## silver indium molybdate(061) slab [C2]
DFT (r2SCAN) results
surface formation energy: 0.5 J/m2

## Ge1 Ti5(001) slab [Cmmm]
DFT (r2SCAN) results
surface formation energy: 1.8 J/m2

## Ti₂GaC MAX phase
hybrid DFT (HSE06) results
theoretical energy gap: 0.0 eV

## tetragonal spinel manganomanganic oxide
hybrid DFT (HSE06) results
theoretical energy gap: 2.8 eV

## Ga1 Sc2 Te1(101̄0) slab [P6₃/mmc]
DFT (LDA) results
work function φ: 3.5 eV

## O4 Rb3 Ta1 [I4̄2m]
hybrid DFT (HSE06) results
theoretical energy gap: 4.8 eV

## Cu1 Sb2 Sm1 [P4/nmm]
DFT (r2SCAN) results
remark: another defect is cheaper
minimum anti-site pair energy: 3.28 eV

## Fe1 Ga1 Mn1 [P6₃/mmc]
DFT (r2SCAN) results
bulk elastic modulus: 147 GPa

## Bi3 Ge1 S6 [Cmc2₁]
r2SCAN+rVV10 results
net magnetization: 0.0 μB/atom

## LaCoGe [P4/nmm]
DFT (r2SCAN) results
largest atom-resolved magnetic moment: 1.48 Bohr magnetons
net magnetization: 0.00 T
unsigned degree of spin polarisation at EF: 0.00 %
FM stabilisation energy against the most favourable competing order: -33.4 meV per magnetic atom

## Cd7 Cr1 Hg8 S8 Te8 [P1]
r2SCAN+rVV10 results
mass per unit volume: 6.58 g/cm³
formation energy ΔEcp relative to the most competing phases: 133 meV/atom
cohesive energy Ec: 2.35 eV per atom

## Br2 Cu1 Se6 [P1̄]
DFT (r2SCAN) results
shear modulus G: 9 GPa
elastic modulus (E): 21 GPa

## Ag2 Hg1 Se2 Si1 Te2 [C2], Mn replacing Si (MnSi)
the study of a defect (r2SCAN+rVV10, along one configuration coordinate) results
defect luminescence FWHM at 300 K: 0.17 eV

## Mg2 S1 Se2 Zn1 [Cmc2₁]
r2SCAN+rVV10 results
theoretical energy gap: 3.1 eV

## Nb4AlGeC2 [P-6m2]
DFT (r2SCAN) results
mass per unit volume: 7.11 g/cm³
formation energy ΔEcp relative to the most competing phases: 46 meV/atom
cohesive energy Ec: 6.64 eV per atom
electronic DOS g(EF): 0.30 per eV per atom

## As1 Cu1 K2 [Cmcm]
DFT (r2SCAN) results
net magnetization: 0.0 μB/atom